First-principles data

PBEsol predicts that SnSr2O2S2 (C2/m) has a V/N of 19.5 Å^3/atom.